Calculated properties

When orthorhombic CaAuZn2 (space group Cmcm) is calculated with r2SCAN, the gold 5d occupation number per atom is 9.8, the DOS-weighted average of E − EF over occupied Au 5d states is -4.97 eV, the zinc 3d occupation number per atom is 10 and the DOS-weighted average of E − EF over occupied Zn 3d states is -7.49 eV.
When Mg3Au2Zn2 (space group Cmmm) is calculated with r2SCAN, the gold 5d occupation number per atom is 9.8, the DOS-weighted average of E − EF over occupied Au 5d states is -5.05 eV, the zinc 3d occupation number per atom is 10 and the DOS-weighted average of E − EF over occupied Zn 3d states is -7.87 eV.
When tetragonal BaLaRu2Ge2 (space group P4mm) is calculated with r2SCAN, the barium 5p occupation number per atom is 5.9, the DOS-weighted average of E − EF over occupied Ba 5p states is -13.97 eV, the lanthanum 5d occupation number per atom is 2.2, the DOS-weighted average of E − EF over occupied La 5d states is -2.34 eV, the lanthanum 4f occupation number per atom is 0.2 and the DOS-weighted average of E − EF over occupied La 4f states is -1.92 eV.
When monoclinic Ca3Ag2Si4O14 (space group C2/c) is calculated with r2SCAN, the silver 4d occupation number per atom is 9.1, the occupied Ag 4d band center relative to the valence band maximum is -3.79 eV, the silicon 3p occupation number per atom is 0.9, the occupied Si 3p band center relative to the valence band maximum is -4.86 eV, the oxygen 2p occupation number per atom is 5.2 and the occupied O 2p band center relative to the valence band maximum is -3.06 eV.